Simulation summary

When Co2FeAl intermetallic (space group F-43m) is calculated with r²SCAN, the density is 7.35 g/cc, the decomposition energy ΔEd (compound minus competing phases) is 12 meV atom⁻¹, the cohesive energy is 4.81 eV atom⁻¹ and the electronic density of states at the Fermi level N(EF) is 0.20 per eV per atom.
We ran r2SCAN+rVV10 on zirconium chloride (ZrCl3) (space group Cmcm) and found that its magnetic moment per atom is 0.00 μB per atom.
We ran r²SCAN on Mn2Ni2AuSn2 intermetallic (space group P-4m2) and found that its density is 9.26 g/cc, its decomposition energy ΔEd (compound minus competing phases) is 83 meV atom⁻¹, its cohesive energy is 3.86 eV atom⁻¹ and its electronic density of states at the Fermi level N(EF) is 0.48 per eV per atom.
We ran r²SCAN on lithium strontium aluminum germanide (LiSr2AlGe2) (space group Pmmn) and found that its atomic volume is 25.3 A^3/atom.